DFT results

Formula; Symmetry; System; Method; Remark; Result
Cs2CdGeS4; I-4, no. 82; -; DFT-r2SCAN; -; average volume per atom 30.8 Å^3/atom
CsNbCl6; R-3, no. 148; 2 GPa; LDA (VWN); -; calculated bandgap 2.20 eV
HgZnSSe; R3m, no. 160; -; r2SCAN+SOC; -; average volume per atom 24.2 Å^3/atom
Pd3Cu; Pmm2, no. 25; -; DFT-PBEsol; without LO-TO splitting; ω_max(Γ) 236 cm⁻¹